First-principles data

ordered Ga0.2Al0.8As in Imm2, #44 by MACE-MPA-0+D3(BJ) (machine-learned potential) -> Hill shear modulus 35.44 GPa, Hill-averaged Young's modulus 93.60 GPa, Poisson's ratio from the Hill-averaged bulk and shear moduli 0.321, empirical Vickers hardness estimate 5.351 GPa, longitudinal wave velocity of the polycrystalline aggregate 5.778 km/s, polycrystalline shear wave velocity 2.968 km/s